DFT results

Q: What does r2SCAN with semicore states give for an O atom (bonded to 2 In, 1 Ga and 1 Zn at 1.85 to 2.26 Å) in amorphous InGaZnO4 generated with a cooling rate of 3 K/ps (quenched structure 1, no defects) (remark: such values missed their lab check; a learned potential made the glass)?
A: The quadrupole coupling C_Q of ¹⁷O is -3.87 MHz.